We ran r²SCAN on NiTi₂S₄ (#12) and found that its K_0 is 79 GPa.